Computed values

At the PBEsol ΔSCF on r2SCAN geometries level, a V_Ge center in zinc-blende SiGe (an ordered alloy, charge 0, atom: Si with 4 Ge at 2.38 to 2.41 Å, 4.7 Å from the defect) (remark: such values missed their lab check; metastable, as the same atoms form a lower defect; one k-point can split like atoms by about 0.3 eV; the frozen core may make Si's shifts 10 to 20% too large) shows a ΔBE(Si 2p) vs. defect-free bulk of -0.16 eV.
According to r2SCAN+rVV10//rev-vdW-DF2, the Rh(111) slab with adsorbed Al(acac)(CH3)2 (acac: acetylacetonate) (remark: the same calculation in rev-vdW-DF2 missed its lab check; a bond is so stretched that an adsorbate may be little more than its pieces; some starts fell apart, so it may be short-lived; the slab's lower magnetic state isn't used) has an adsorption energy, with more negative values meaning stronger binding of -2.80 eV and an energy of formation from Al(s), CH4(g), H2O(g) and H2(g) of 2.58 eV.
According to B3LYP-D4/C-PCM with no outer waters, aqueous C5H9NO2 (singlet, protonated at amine N; ligand, in any protonation state: L-prolinate) has a N-H bond distance (most positive H) of 1.026 angstrom and a zero-point energy correction of 382.3 kJ mol⁻¹.
According to scalar-relativistic LDA, a single gas-phase pair of neutral Kr and Cd atoms (lowest state found, referenced to the free atoms) (remark: not checked against measurements) has an E_int at R = 0.3 Å of 10322.0 eV, an E_int at R = 0.35 Å of 7000.7 eV, an E_int at R = 0.4 Å of 4963.8 eV, an E_int at R = 0.45 Å of 3494.2 eV, an E_int at R = 0.5 Å of 2518.7 eV and an E_int at R = 0.6 Å of 1422.0 eV.
According to PBE0-D3(BJ), the gas-phase reaction Nb(OMe)5 + NH3 → Nb(NH2)(OMe)4 + MeOH (remark: not checked against measurements; the saddle lies below the separated products; the barrier from the reactants' complex may be much higher) has a ΔH‡ (298 K), one step, relative to separated reactants of 8.0 kJ mol⁻¹ and a S(TS) − ΣS(separated reactants) at 298 K and 1 bar, one step of -167 J/(mol K).
At the HSE06 hybrid DFT level, N on O's site in amorphous In-Zn oxide (In:Zn = 1:5) (at an O site originally bonded to Zn at 1.98 Å, Zn at 2.01 Å, In at 2.16 Å, In at 2.23 Å) (remark: a learned potential made the glass; not checked against measurements, and a related check on crystals missed; a single hole may be bound too weakly; one site in one model) shows a (0/+1) defect level below the bottom of the conduction band of 0.68 eV, a (-1/0) defect level below the bottom of the conduction band of 0.75 eV, a (0/+1) defect level above the top of the valence band of 1.31 eV and a (-1/0) defect level above the top of the valence band of 1.24 eV.
According to ωB97M-V/C-PCM//B3LYP-D4, the cleavage of the silicon–bromine bond by aqueous F⁻ on a halogen-etched silicon surface modeled as a Si(SiH3)3–Br cluster (3 added explicit waters, c(etchant) = 1 mol/L, along the associative path) (remark: this method missed its lab check; the change with temperature is unreliable; rough, as its top isn't a saddle) has a log₁₀(k_TST/s⁻¹) per bond (80 °C, [etchant] = 1 M) of 4.7.
At the r2SCAN meta-GGA level, an O atom (bonded to 1 Ga and 3 Zn; 2.58 Å from the defect) at an O vacancy holding one H (charge -1; as H on metal; the missing O was bonded to 4 Zn; nearest metals Zn at 1.6 Å, Zn at 1.8 Å, Zn at 1.9 Å, Zn at 2.1 Å and Zn at 2.9 Å) in amorphous Ga-Zn oxide (Ga:Zn = 1:2) (remark: not checked against measurements; a learned potential made the glass; it may ionize in a larger cell; metals trap two of the electrons, and in HSE06 such forms are almost never as stable as charge +1; without the cell's charged background, about 0.2 eV higher per unit of positive charge; with the core hole its sign may differ) shows an initial-state O 1s core-level binding energy shift relative to the O average in the defect-free film of -0.20 eV and an O 1s BE shift (initial state only, same atom, defective minus pristine) of -0.21 eV.